Al2Ti4CN [P-3m1], +0.75% (0001) biaxial strain | DFT (PBE) | density of states within about 0.2 eV of the Fermi level 0.453 states/eV per atom | energy relative to the unstrained cell 1.169 meV/atom | mean in-plane stress, positive in tension 2.148 GPa